According to SevenNet-0 (machine-learned potential), bronze-phase O2Ti has an E_form of -3.1 eV/atom. Experiment gives O2Ti (phase not stated) a formation enthalpy of -944.7 kJ/mol (298 K).